PBE+D3(BJ) gives ordered GaTe0.25Se0.125S0.625 (space group P3m1) a formation energy of -0.6 eV/atom.
PBE predicts that the (0 1 0) face of PdPtSi2 (space group Pmc21) (film 12.2 angstroms in thickness) has a density of states within about 0.2 eV of the Fermi level of 0.447 states/eV per atom.
PBEsol gives ordered BeCd0.5Zn0.5Te1.5Se0.5 (space group Cm) a computed band gap of 1.6 eV.
PBEsol predicts that ZrTiGe2Si2 (space group C2) has a lattice constant a of 5.013 Å, a lattice constant b of 8.579 Å, a lattice constant c of 5.085 Å, a density of 5.941 g/cm³, a mean distance to the nearest neighbour of 2.630 Å and a β of the conventional cell of 119.5 °.
PBEsol gives a (100) film of Co2ThAs2 (around 8 Å in thickness, indices relative to the ordered structure's axes, outermost Co exchanged for Ni) a mean distance to the nearest neighbour of 2.419 Å, a height between the outermost atoms of 6.876 Å and a distance from a replaced site to the nearest atom of the rest of the film of 2.327 Å.
r2SCAN predicts that the (10-10) face of Mn2Sc Laves phase (film 8.4 angstroms in thickness) (remark: doubtful) has a work function of 3.2 eV.
MS2 gives HfTa3C4 (space group P-43m) (remark: doubtful: it includes the strain energy of another functional's geometry) a formation energy of -0.1 eV/atom.
HSE06 gives the (100) surface of GaAl4As5 (space group I-4) (9.0 Å film) a computed band gap of 1.1 eV.